DFT results

1. clean (110) facet of W, MoCl5 adsorbed on a full inhibitor layer of C6H6 (bound by C6H6 → C6H5* + ½ H2; 2.7 per nm²), 1.48 nm² supercell, gas pressure 10 Pa: transition-state theory on rev-vdW-DF2//r2SCAN+rVV10 (remark: not checked against measurements; each molecule is taken to wait as the bound ion; it binds more strongly between the inhibitors; the adsorbed precursor is ionized, so this holds only at about one per cell; with estimated vibrations) log10 θ<sub>eq</sub> of the intact molecule at 400 °C, neglecting reactions -3.0
2. polar o-phase (Pca21) ZrO<sub>2</sub> (101) film with 8 layers of metal ions and vacuum on both sides, polar axis c, in-plane lattice relaxed, with areas as cut, with 1 × (OH⁻ added on the positive face and H⁺ added on the negative face) per 37 Å² cell: r2SCAN+rVV10 (remark: not checked against measurements) interlayer relaxation between cation layers 7 and 8 relative to the bulk (numbered from the positive polar surface) -9.5 %
3. amorphous mixed oxide of indium, gallium and zinc in the atomic proportions 1:3:6, Zn atom (neighbours O at 1.85, 1.89 and 1.95 Å; nearest metal Zn at 2.57 Å; 2.62 Å from the defect) at an O vacancy (charge +2; the missing O was bonded to 1 Ga and 3 Zn; nearest metals Zn at 2.1 Å, Ga at 2.3 Å, Zn at 2.5 Å, Zn at 2.6 Å and Zn at 3.1 Å): HSE06 on r2SCAN geometries (remark: such values missed their lab check; a learned potential made the glass; includes a lasting rearrangement of the glass) ⁶⁷Zn NMR quadrupolar coupling parameter C_Q 48.9 MHz, electric field gradient asymmetry parameter 0.54
4. elementary step IrF<sub>3</sub>* → IrF<sub>2</sub>* + F* on the Si-terminated (011) surface of IrSi (axes b < a < c): rev-vdW-DF2 (remark: this method puts whole depositions too far uphill) reaction energy for separately adsorbed reactants and products -0.98 eV
5. bare TiN(100) vs. amorphous SiO<sub>2</sub> (4.1 OH nm⁻²), initial uptake of bis(ethylbenzene)molybdenum after the inhibitor (dimethylamino)trimethylsilane (100 Pa; a layer with a one-molecule gap in each cell wherever it stays), precursor pressure of 10 Pa: transition-state theory on r2SCAN+rVV10 (no better than guessing on published processes) (remark: this method missed its lab check on sticking probabilities; first steps on ideal surfaces, not a film's selectivity; one patch of a glass that a learned potential made; the limits are for a further step that takes 1 s or no time; the slab has a lower form; this approach missed its lab check on selectivity; uptake on SiO2 is rough; uptake on TiN(100) may be too high) lower-bound estimate of the decadic logarithm of the uptake-rate ratio of TiN(100) to SiO<sub>2</sub> at 150 °C 22.4, upper end of the estimated range of log10 of the TiN(100)-to-SiO<sub>2</sub> uptake rate ratio at 150 °C 26.4
6. amorphous gallium zinc oxide with an atomic Ga:Zn ratio of 1:5, O atom (bonded to 1 Ga and 3 Zn; 3.76 Å from the defect) at interstitial H (charge -1; as a hydroxyl; nearest metals Zn at 2.5 Å, Zn at 2.5 Å, Zn at 2.6 Å, Zn at 2.6 Å and Zn at 3.1 Å): r2SCAN (remark: not checked against measurements; a learned potential made the glass; metals trap two of the electrons, and in HSE06 such forms are almost never as stable as charge +1; includes a lasting rearrangement of the glass; without the cell's charged background, about 0.2 eV higher per unit of positive charge; with the core hole its sign may differ) initial-state ΔBE(O 1s) vs. the O mean in the defect-free film 0.50 eV, initial-state O 1s core-level binding energy shift relative to the same atom in the defect-free structure 0.04 eV
7. AlAs (F-43m), 30° Shockley partial, Burgers vector 1/6⟨112⟩, line along ⟨110⟩, glide plane (111), core structure: glide set, with its core atoms paired along the line, dipole array with cores 19 Å apart: r2SCAN (remark: not checked against measurements) θ<sub>min</sub> at the Al core 87 °, max. bond angle, Al dislocation core 128 °, minimum Voronoi atomic volume deviation from the bulk value in the Al dislocation core -4.9 %, maximum Voronoi volumetric strain of an atom at the Al core, relative to bulk 8.7 %
8. Zn-Hf codoped zincblende AlN with 4.17% and 4.17% of the cations replaced, respectively, fully relaxed Al<sub>44</sub>Zn<sub>2</sub>Hf<sub>2</sub>N<sub>48</sub> supercell, one special quasi-random structure: LDA (remark: not checked against measurements) unit-cell edge length a 4.373 Å